| compound | symmetry | theory | computed least direct gap [eV] |
|---|---|---|---|
| WLuN3 | Pna2_1 | HSE06 | 2.28 |